1. Lu2Y3In3 in P6_3/mcm, no. 193: r2SCAN, from the Fermi surface mean plasma frequency 1.50 eV
2. CrB-type HfAl in Cmcm: r2SCAN+rVV10, from the Fermi surface mean plasma frequency 4.78 eV